Ba2Ca2SbBiSe (I4mm) / PET-MAD-S 1.6 (machine-learned potential) (remark: without LO-TO splitting) / highest phonon wavenumber at q = 0 (without LO–TO splitting): 333 cm^-1
magnesium hafnate (MgHfO3) (P4mm) / MACE-MPA-0 (machine-learned potential) (remark: doubtful: it relaxed to a cell whose proportions differ from the given one's by over 8%; without LO-TO splitting) / highest phonon wavenumber at q = 0 (without LO–TO splitting): 692 cm^-1
MgHfNi4 (F-43m) / BEEF-vdW (remark: without LO-TO splitting) / highest phonon wavenumber at q = 0 (without LO–TO splitting): 348 cm^-1
Ti2Sn2S5Se3 (P3m1) / PET-OMat-S+D3(BJ) (machine-learned potential) (remark: without LO-TO splitting) / highest phonon wavenumber at q = 0 (without LO–TO splitting): 364 cm^-1
Y4CGe2 (I4/mmm) / PBEsol (remark: without LO-TO splitting) / highest phonon wavenumber at q = 0 (without LO–TO splitting): 516 cm^-1
La2ScInN (P4/mmm) / PET-OMat-S (machine-learned potential) (remark: without LO-TO splitting) / highest phonon wavenumber at q = 0 (without LO–TO splitting): 328 cm^-1
Mg2HgZnSe4 (R3m) / PBEsol (remark: without LO-TO splitting) / highest phonon wavenumber at q = 0 (without LO–TO splitting): 314 cm^-1
Nb3Se (Pm-3n) / PET-OMAD-S (machine-learned potential) (remark: without LO-TO splitting) / highest phonon wavenumber at q = 0 (without LO–TO splitting): 260 cm^-1
Sc2FeAl4Ge2 (I4/mmm) / MACE-MPA-0 (machine-learned potential) (remark: without LO-TO splitting) / highest phonon wavenumber at q = 0 (without LO–TO splitting): 364 cm^-1
WNi (Pmma) / PBEsol (remark: without LO-TO splitting) / highest phonon wavenumber at q = 0 (without LO–TO splitting): 253 cm^-1
Y2Co8SiGe (Immm) / PET-OMat-S (machine-learned potential) (remark: without LO-TO splitting) / highest phonon wavenumber at q = 0 (without LO–TO splitting): 362 cm^-1
CaAgPb2 (P4/nmm) / HSE12 (remark: without LO-TO splitting) / highest phonon wavenumber at q = 0 (without LO–TO splitting): 168 cm^-1
CrPd12 (Im-3) / PBEsol (remark: not the ground state; without LO-TO splitting) / highest phonon wavenumber at q = 0 (without LO–TO splitting): 225 cm^-1
Zr2CrWN4 (C2/m) / SevenNet-l3i5 (machine-learned potential) (remark: without LO-TO splitting) / highest phonon wavenumber at q = 0 (without LO–TO splitting): 456 cm^-1
InB2NSb2 (P3m1) / PBEsol (remark: without LO-TO splitting) / highest phonon wavenumber at q = 0 (without LO–TO splitting): 879 cm^-1
BaAg2Pd (Cmcm) / PET-OMat-S (machine-learned potential) (remark: without LO-TO splitting) / highest phonon wavenumber at q = 0 (without LO–TO splitting): 148 cm^-1
Pb2GeS3 (Amm2) / SevenNet-0 (machine-learned potential) (remark: without LO-TO splitting) / highest phonon wavenumber at q = 0 (without LO–TO splitting): 282 cm^-1
Hf2ZnAl (Pmmm) / HSE12 (remark: without LO-TO splitting) / highest phonon wavenumber at q = 0 (without LO–TO splitting): 281 cm^-1
In3N2As (I-4m2) / r²SCAN (remark: without LO-TO splitting) / highest phonon wavenumber at q = 0 (without LO–TO splitting): 486 cm^-1
Al4GaP5 (I-4) / PBEsol (remark: without LO-TO splitting) / highest phonon wavenumber at q = 0 (without LO–TO splitting): 436 cm^-1
CoNi2Ga (P4/mmm) / SevenNet-l3i5 (machine-learned potential) (remark: without LO-TO splitting) / highest phonon wavenumber at q = 0 (without LO–TO splitting): 276 cm^-1
hcp Ru (P63/mmc) / EAM (force field) (remark: without LO-TO splitting) / highest phonon wavenumber at q = 0 (without LO–TO splitting): 318 cm^-1
Pb4HgS5 (I4) / PBEsol (remark: without LO-TO splitting) / highest phonon wavenumber at q = 0 (without LO–TO splitting): 223 cm^-1
ZrMnCoSn (F-43m) / HISS (remark: without LO-TO splitting) / highest phonon wavenumber at q = 0 (without LO–TO splitting): 276 cm^-1
SiGeO4 (Cmmm) / PBEsol (remark: without LO-TO splitting) / highest phonon wavenumber at q = 0 (without LO–TO splitting): 872 cm^-1
Pd6Au5Cd (P2/m) / r²SCAN (remark: without LO-TO splitting) / highest phonon wavenumber at q = 0 (without LO–TO splitting): 185 cm^-1
MnFe5Co6 (Cmmm) / MEAM (force field) (remark: without LO-TO splitting) / highest phonon wavenumber at q = 0 (without LO–TO splitting): 391 cm^-1
K3BBi2 (C2/c) / PET-MAD-S 1.6 (machine-learned potential) (remark: without LO-TO splitting) / highest phonon wavenumber at q = 0 (without LO–TO splitting): 797 cm^-1
CaYCo2Al (Imm2) / MACE-MPA-0 (machine-learned potential) (remark: without LO-TO splitting) / highest phonon wavenumber at q = 0 (without LO–TO splitting): 287 cm^-1
H6NiO3F3 (R3m) / PET-OMat-S (machine-learned potential) (remark: without LO-TO splitting) / highest phonon wavenumber at q = 0 (without LO–TO splitting): 3125 cm^-1
KNaTa2O6 (Amm2), (001) plane strained biaxially by +4.5% / PBEsol (remark: without LO-TO splitting) / highest phonon wavenumber at q = 0 (without LO–TO splitting): 699 cm^-1
NbW8 (I4/mmm) / GFN1-xTB (tight binding) (remark: without LO-TO splitting) / highest phonon wavenumber at q = 0 (without LO–TO splitting): 239 cm^-1